K3CsFr2Cl6 (C2/m) / PBEsol / isotropic shear modulus μ (Hill approximation) 7.69 GPa / Hill Young's modulus EH 19.84 GPa / ν_VRH 0.289 / polycrystalline longitudinal sound velocity 2.733 km s⁻¹ / transverse sound velocity vt of the polycrystalline aggregate 1.488 km s⁻¹
Hg4CdSe5 (Imm2) / PBEsol / isotropic shear modulus μ (Hill approximation) 14.48 GPa / Hill Young's modulus EH 39.72 GPa / ν_VRH 0.372 / polycrystalline longitudinal sound velocity 3.058 km s⁻¹ / transverse sound velocity vt of the polycrystalline aggregate 1.383 km s⁻¹ / Debye temperature from elastic constants 151.6 K
HgNb2Cl6 (C2/m) / rVV10 / isotropic shear modulus μ (Hill approximation) 9.47 GPa / Hill Young's modulus EH 24.92 GPa / ν_VRH 0.316
PbSi3Ge4 (P3m1) / PET-OMat-S (machine-learned potential) / isotropic shear modulus μ (Hill approximation) 32.13 GPa / Hill Young's modulus EH 81.15 GPa / elastic stiffness coefficient c11 98.63 GPa / elastic stiffness coefficient c12 31.46 GPa / elastic stiffness coefficient c13 36.54 GPa / elastic stiffness coefficient c33 107.7 GPa
RuNbTi3 (R3m) / PET-OMat-S (machine-learned potential) / isotropic shear modulus μ (Hill approximation) 49.84 GPa / Hill Young's modulus EH 133.8 GPa / maximum zone-centre vibrational frequency of the computational cell 235.1 cm^-1 / enthalpy of mixing ΔH_mix from the R-3m end members Ti4Ru and Nb4Ru -2.864 meV per atom / ν_VRH 0.343 / polycrystalline longitudinal sound velocity 5.500 km s⁻¹
AlGaSc2N4 (P3m1) / PET-OMAD-S (machine-learned potential) / isotropic shear modulus μ (Hill approximation) 60.35 GPa / Hill Young's modulus EH 160.7 GPa / elastic stiffness coefficient c11 252.3 GPa / elastic stiffness coefficient c12 115.3 GPa / elastic stiffness coefficient c13 122.2 GPa / elastic stiffness coefficient c33 210.8 GPa
TiNb2AlC2 (P3m1) / PET-OMat-S (machine-learned potential) / isotropic shear modulus μ (Hill approximation) 119.4 GPa / Hill Young's modulus EH 292.8 GPa / elastic stiffness coefficient c11 331.5 GPa / elastic stiffness coefficient c12 91.63 GPa / elastic stiffness coefficient c13 113.1 GPa / elastic stiffness coefficient c33 305.1 GPa
Mg2PbGeP4 (I-4) / MACE-MPA-0 (machine-learned potential) / isotropic shear modulus μ (Hill approximation) 18.74 GPa / Hill Young's modulus EH 51.22 GPa / elastic stiffness coefficient c11 81.65 GPa / elastic stiffness coefficient c12 56.01 GPa / elastic stiffness coefficient c13 55.79 GPa / elastic stiffness coefficient c33 79.55 GPa
W5TiSi4 (P4/mmm) / MACE-MPA-0 (machine-learned potential) / isotropic shear modulus μ (Hill approximation) 81.13 GPa / Hill Young's modulus EH 220.6 GPa / elastic stiffness coefficient c11 388.0 GPa / elastic stiffness coefficient c12 176.1 GPa / elastic stiffness coefficient c13 199.4 GPa / elastic stiffness coefficient c33 442.5 GPa
stannite HgCu2GeTe4 (I-42m) / PBEsol / isotropic shear modulus μ (Hill approximation) 21.20 GPa / Hill Young's modulus EH 56.24 GPa / elastic stiffness coefficient c11 72.75 GPa / elastic stiffness coefficient c12 45.18 GPa / elastic stiffness coefficient c13 45.18 GPa / elastic stiffness coefficient c33 69.24 GPa
AuKBr2 (P63/mmc) / PBEsol / isotropic shear modulus μ (Hill approximation) 1.24 GPa / Hill Young's modulus EH 3.56 GPa / elastic stiffness coefficient c11 9.89 GPa / elastic stiffness coefficient c12 6.48 GPa / elastic stiffness coefficient c13 8.98 GPa
Au2HgGeS2Se2 (C2) / PET-OMat-S+D3(BJ) (machine-learned potential) / isotropic shear modulus μ (Hill approximation) 9.43 GPa / Hill Young's modulus EH 24.82 GPa / ν_VRH 0.317 / polycrystalline longitudinal sound velocity 2.135 km s⁻¹ / transverse sound velocity vt of the polycrystalline aggregate 1.106 km s⁻¹ / Debye temperature from elastic constants 127.9 K